Simulation summary

HfSiC2 in P-4m2, neutral Li interstitial, 32-atom cell
functional: r2SCAN
maximum host-atom displacement: 0.126 Å

Cs3H2F in P-3m1, neutral vacant cesium site (next to 6 H), 24-atom cell
functional: r2SCAN
average outward movement of the atoms coordinating the defect site: 0.205 Å
maximum host-atom displacement: 0.212 Å

lanthanum aluminum oxide (LaAl3O6) in C2/c
functional: HSE06
formation enthalpy: -3.22 eV/atom

AlB2N3 in P63/mcm, freestanding sheet, 2 layers
functional: r2SCAN+rVV10
⟨dNN⟩: 1.513 Å
thickness t measured between outermost atomic centres: 3.549 Å
mean layer spacing: 3.518 Å

InSnI3 in R-3, (0001) surface, 7.8 Å film
functional: HSE06
calculated Eg: 2.57 eV

Hf-Pd-Sn compound Hf2Pd9Sn in P4/mmm, neutral palladium antisite on the hafnium site, 24-atom cell
functional: r2SCAN-L
average DOS within approximately ±0.4 eV of the Fermi level: 0.525 states/eV per atom

Y3Sc3SiSe3S2 in P1
functional: LDA
average DOS within approximately ±0.4 eV of the Fermi level: 0.441 states/eV per atom

V-Ni-Ga compound V4NiGa in Cmmm, (100) surface plane, 9.8 Å film
functional: MVS
average DOS within approximately ±0.2 eV of the Fermi level: 0.979 states/eV per atom

titanium manganese rhodium germanide (TiMnRhGe) in F-43m
functional: PBEsol
Poisson's ratio (Hill): 0.294
isotropic aggregate VP: 6.446 km/s
transverse wave speed cT in a polycrystalline solid: 3.479 km/s
ΘD (elastic): 492.9 K

chromium tin selenide (Cr4SnSe8) in F-43m
functional: HSE06
average DOS within approximately ±0.4 eV of the Fermi level: 0.175 states/eV per atom
spin polarization near the Fermi level: 65.52 %
maximum local spin moment: 3.094 μB

ordered Hf0.75Zr0.25Se0.25Te1.75, tantalum incorporated on the hafnium sublattice (site 1 of 3) in a sheet, 1 in 12
functional: PBEsol
work function φ: 4.91 eV

PtCuZn3 in C2/c, Au substituting for Cu, 1 in 6
functional: r2SCAN
unit-cell parameter a: 4.572 Å
b-axis lattice constant: 13.68 Å
length of lattice vector c: 4.568 Å
average distance from the impurity site to the 12 nearest atoms: 2.741 Å
lattice volume change on a per-atom basis: 1.567 %

Ba3NiGe2O8 in P-3m1
functional: PBEsol
maximum local spin moment: 1.599 μB

Co-Pt compound CoPt3 in Pm-3m, molybdenum incorporated on the platinum sublattice, 1 in 24
functional: PBEsol
unit-cell parameter a: 3.827 Å
average distance from the impurity site to the 12 nearest atoms: 2.673 Å
lattice volume change on a per-atom basis: -0.225 %

Sr-Pd-In-Sn compound Sr2Pd3InSn4 in P-4m2
functional: r2SCAN
unit-cell parameter a: 4.547 Å
length of lattice vector c: 11.70 Å

yttrium platinum phosphide (YPt3P) in Pm, neutral vacant platinum site (9-fold site), 30-atom cell, from the pure elements
functional: PET-OMAD-S (machine-learned potential)
formation energy: 1.64 eV